Calculated properties

At the rev-vdW-DF2 level, ordered W₀.₂₅Mo₀.₇₅Se₂ (Cm) shows an average distance from Mo to its 6 nearest neighbors of 2.541 Å.